First-principles data

Si–Si bond cleavage by water in the Si cluster model Si(OH)3-SiH2OH in the aqueous phase, 3 additional explicit water molecules, pure water, associative mechanism by ωB97M-V/SMD//B3LYP-D4 (remark: this method missed its lab check) => gas-phase electronic energy component of the Gibbs free energy of activation at 25 °C 34.9 kJ mol⁻¹, continuum solvation contribution to the Gibbs energy of activation at 25 °C 11.0 kJ mol⁻¹, zero-point energy contribution to the Gibbs free energy of activation at 25 °C 10.8 kJ mol⁻¹, thermal enthalpy contribution to ΔG‡ at 25 °C -5.8 kJ mol⁻¹, entropic barrier −TΔS‡ at 25 °C 55.8 kJ mol⁻¹
gas-phase dissociative electron attachment e⁻ + RhCp(CO)(CNMe) → RhCp(CO) + CNMe⁻ (as loosely held pieces), CNMe: methyl isocyanide by ωB97M-V//ωB97X-D3(BJ) (remark: not checked against measurements; a ground state's spin is unsure) => thermochemical threshold at 0 K 2.43 eV
gaseous Te(tBu)F⁻, doublet, anion of: (tert-butyl)fluorotellurium by ωB97X-D3(BJ) => Te Hirshfeld charge -0.21 e, sum of Hirshfeld atomic charges over the CMe₃ group -0.32 e, F Hirshfeld charge -0.47 e, Hirshfeld atomic spin population of tellurium 0.74, Hirshfeld spin population on the tert-butyl ligand 0.07, Hirshfeld atomic spin population of fluorine 0.19
InGaZnO4 with an amorphous structure, O atom (bonded to 1 Ga and 3 Zn; 2.84 Å from the defect) at interstitial H (charge -1; as H on metal; nearest metals Ga at 1.6 Å, Zn at 1.8 Å, Zn at 2.9 Å, Zn at 3.2 Å and Zn at 3.3 Å) by r²SCAN (remark: such values missed their lab check; a learned potential made the glass; the structure isn't a minimum in HSE06; usually not the lowest form at this charge) => ¹⁷O NMR quadrupolar coupling parameter C_Q -3.30 MHz, η (EFG) 0.46
aqueous oxidation of the Si-H bond of SiH(SiH3)2-H (a cluster model of silicon) by H2O2 with HCl, one-step oxidation by 1 molar preassociated etchant with 3 added explicit waters by DLPNO-CCSD(T)/CBS//B3LYP-D4 plus ωB97M-V/SMD solvation (remark: this method missed its lab check; the change with temperature is unreliable) => log10 of the Eyring rate constant per bond (s⁻¹) at 80 °C and 1 M preassociated etchant -7.3
cubic CdS (No. 216), interstitial tungsten atom (W(i)) by HSE (remark: a lower state may be missing; spin-orbit coupling matters here, and is left out; less sure for a partly filled d or f shell; this method missed its lab check) => (2+/4+) defect level above the top of the valence band 0.96 eV, (2+/4+) defect level below the bottom of the conduction band 1.15 eV, (1+/2+) defect level above the top of the valence band 1.67 eV, (1+/2+) defect level below the bottom of the conduction band 0.44 eV
amorphous In-Ga-O with In:Ga = 1:2, Ga atom (neighbours O at 1.86, 1.89, 2.00, 2.03, 2.08 and 2.24 Å; nearest metal Ga at 2.77 Å; 4.28 Å from the defect) at interstitial H (charge 0; as H on metal; nearest metals Ga at 2.0 Å, Ga at 2.7 Å, Ga at 2.8 Å, Ga at 3.0 Å and Ga at 3.1 Å) by LAK on r²SCAN geometries (remark: a learned potential made the glass; this form is never the stable one in HSE06) => atomic s spin population ρ_s in the PAW sphere 0.001 electrons, p-electron spin moment of the atom within its PAW sphere 0.001 electrons, d contribution to the atomic spin moment inside the PAW sphere 0.000 electrons
an isolated pair of neutral Fe and Cu atoms, lowest electronic state found by scalar-relativistic r²SCAN => E_HOMO at R = 2 Å -4.26 eV
Si(110) with an overlayer of SiO2, O atom (bonded to 2 Si at 1.64 to 1.66 Å with an angle of 130°; 2.5 Å from the defect's centre; 0.9 Å into the amorphous SiO2 from the interface) at interstitial H (charge +1; 1.2 Å into the Si from the interface) in a stack by HSE (remark: one small model of the interface; includes a wider rearrangement of the stack) => ground-state intrinsic atomic orbital charge q_IAO of O -0.88 e
H-covered Si(001)-2×1 with unrebonded SB steps, reaction AsH3(g) + H* → AsH2* + H2(g) (exchange with a surface group; the two bonds swap partners) at a surface Si atom at a step's edge, 4.73 nm² cell by transition-state theory on rev-vdW-DF2//r²SCAN+rVV10 (remark: not checked against measurements) => base-10 logarithm of the per-site rate (s⁻¹, per free site) of barrier crossing from the gas at 1 Torr and 400 °C -9.8, base-10 logarithm of the per-site rate (s⁻¹, per free site) of barrier crossing from the gas at 1 Torr and 600 °C -6.8, base-10 logarithm of the per-site rate (s⁻¹, per free site) of barrier crossing from the gas at 1 Torr and 800 °C -4.9, base-10 logarithm of the per-site rate (s⁻¹, per free site) of barrier crossing from the gas at 1 Torr and 1000 °C -3.5, log10 of the rate constant in s⁻¹ from the adsorbed state at 400 °C -1.7
gas-phase reaction Ru(EtCp)Me(CO)2 + H2 → RuHMe(CO)2 + EtCpH by transition-state theory on CCSD(T)//PBE0-D3(BJ) (remark: not checked against measurements; the saddle lies below the separated products; oxidative addition wasn't searched) => common logarithm of the pseudo-unimolecular rate constant in s⁻¹ at 200 °C with the co-reactant at 100 Pa -22.6, common logarithm of the pseudo-unimolecular rate constant in s⁻¹ at 300 °C with the co-reactant at 100 Pa -17.9, common logarithm of the pseudo-unimolecular rate constant in s⁻¹ at 400 °C with the co-reactant at 100 Pa -14.6
zinc-blende InP (No. 216), oxygen atom occupying a phosphorus lattice site (O(P)), neutral charge state, 1 unpaired electron, defect concentration 1 × 10²⁰ cm⁻³, T = 300 K, RTA by r²SCAN + T-matrix and Boltzmann transport (remark: this method missed its lab check; leaves out scattering by the defect's spin or reorientation) => vibrational frequency below which modes carry 50% of the phonon heat flux 1.4 THz, cutoff phonon mean free path for 50% accumulation of κ_lat 490 nm
NH2 on a suspended single layer of WSe2, associative (non-dissociative) adsorption at 0.66 nm⁻² by RPBE-D3//r²SCAN+rVV10 (remark: not checked against measurements) => adsorption energy (negative if bound) -0.24 eV
4H-CSi (No. 186), vanadium atom occupying a silicon lattice site, Wyckoff site 2a, coordination number 4 with C ligands, mean distance 1.88 Å, each chemical potential equal to the energy per atom of the pure element by r²SCAN with HSE06 band edges (remark: not checked against measurements) => formation energy ΔE_f with the Fermi level at the center of the bandgap 2.04 eV, most stable charge state with the Fermi level at midgap 0.00 e
Σ19 (116)[1-10] symmetric tilt grain boundary in bcc V by LDA + Landauer transport (remark: the same calculation in r2SCAN missed its lab check; its magnetic state is unsure; may not be converged) => specific resistance of the spin-up channel 1.13 fΩ m², spin-resolved specific resistance (spin down) 1.13 fΩ m²
bare Mo(110), C atom (bonded to H, 2 C and Zr; one of 5 alike) of intact adsorbed ZrCp(NMe2)3, coverage 0.89 per nm² by r²SCAN ΔSCF on r²SCAN+rVV10 geometries (remark: its lab check passed, but had no case like this; the hole is probably overscreened in this small cell; a charge-transfer final state, so the main line may lie higher) => E_B(C 1s) (E_F = 0, calibrated to one experimental line) 285.21 eV
bare α-Al2O3(0001), reaction HfCl4 → HfCl3* + Cl* (dissociative adsorption), 1.37 nm² cell by r²SCAN+rVV10 => q_Bader of the reacting O atom at the TS -1.56 e, q_Bader of the reacting Al atom at the TS 2.56 e, q_Bader of the reacting Hf atom at the TS 2.59 e, q_Bader of the reacting Cl atom at the TS -0.82 e
a free-standing (-111) film of 6 cation layers cut from monoclinic (P21/c) Hf0.5Zr0.5O2, Hf and Zr in alternate planes, bare, doped with 1 Si for Hf per 44 Å² cell, dopants in the middle layers by PBEsol on r²SCAN+rVV10 geometries (remark: not checked against measurements) => E_sol (α-cristobalite in, m-HfO2 out) 1.999 eV per Si, vacuum-level step change abs(ΔE_vac(doped) − ΔE_vac(undoped)) 0.39 eV
Si0.5Ge0.5(100)-2×1 capped with one H per dimer atom, etch step (*Ge)(*GeH)(*Si)SiH + Cl2(g) → (*Ge)(*Si)SiHCl + *GeHCl (Cl2 breaking the Si-Ge dimer bond), four-coordinate silicon site, initial bond distances 1.49 Å to hydrogen, 2.36 Å to silicon, 2.40 and 2.45 Å to germanium, 1.22 nm² cell by transition-state theory on HSE06-D3(BJ)//r²SCAN+rVV10 with a ωB97M-V cluster correction (remark: r2SCAN+rVV10 missed its lab check on barriers; a lower path may exist; one random arrangement of the alloy) => log10 of the rate per empty site in s⁻¹ for gas-phase reactant at 1 Torr crossing the barrier at 25 °C -8.2, log10 of the rate per empty site in s⁻¹ for gas-phase reactant at 1 Torr crossing the barrier at 250 °C -3.4, log10 of the rate per empty site in s⁻¹ for gas-phase reactant at 1 Torr crossing the barrier at 600 °C -0.7, log10 of the rate constant (s⁻¹) from the adsorbed state at 25 °C -0.5, log10 of the rate constant (s⁻¹) from the adsorbed state at 250 °C 5.1
amorphous SiO2 surface bearing 4.1 OH groups per nm², reaction O-H* + WCl5 → O-WCl4* + HCl at a full inhibitor layer of acetic acid (bound by AcOH + OH* → C2H3O2* + H2O; 3.4 per nm²), surface cell area 1.45 nm², p = 10 Pa by transition-state theory on HSE06-D3(BJ)//r²SCAN+rVV10 (remark: not checked against measurements; one patch of a glass that a learned potential made; the slab has a lower form; with estimated vibrations) => log10 of the net rate per site in s⁻¹ at 250 °C, ignoring competing reactions -15.0, log10 of the net rate per site in s⁻¹ at 400 °C, ignoring competing reactions -11.7, log10 of the net rate per site in s⁻¹ at 550 °C, ignoring competing reactions -9.6
gaseous ZnEtF, name: ethylfluorozinc by ωB97X-D3(BJ) => energy of zero-point vibrations 1.826 eV
an adatom of Pd on free-standing monolayer 1T-PtSe2 by r²SCAN+rVV10 => stable charge state at midgap Fermi level 0.00 e
Al3Nb (No. 139), D022 structure, in tension along [110], other stresses relaxed by r²SCAN => true stress at 1% elongation 3.09 GPa, true stress at 2.5% elongation 7.25 GPa, true stress at 5% elongation 13.0 GPa, true stress at 7.5% elongation 17.6 GPa, true stress at 10% elongation 21.1 GPa, true stress at 12.5% elongation 23.7 GPa
Be-alloyed rock-salt MgO containing 1 Be in place of Mg per 16 formula units, (111) film at +1% biaxial strain, space group Cm, pseudocubic axes a ≤ b ≤ c by DFT-LDA (remark: the same calculation in r2SCAN+rVV10 missed its lab check; r2SCAN+rVV10 missed a lab check of how strain shifts anatase's soft mode) => soft-mode wavenumber along a 380 cm-1, frequency of the soft mode polarized along b 380 cm-1, c-axis soft-mode frequency 380 cm-1, Δε_soft/ε_ion along a 0.16, ratio of the soft-mode dielectric strength to the ionic permittivity along b 0.17, ratio of the soft-mode dielectric strength to the ionic permittivity along c 0.17